Benchmark for CaCrF4 (I4/mcm)

### Lattice constant c
| source | value | notes |
|---|---|---|
| expt. | 10.62 Å | KBrF4 type |
| r²SCAN | 10.6 Å | calculated |

### Lattice constant a
| source | value | notes |
|---|---|---|
| expt. | 5.45 Å | KBrF4 type |
| r²SCAN | 5.427 Å | calculated |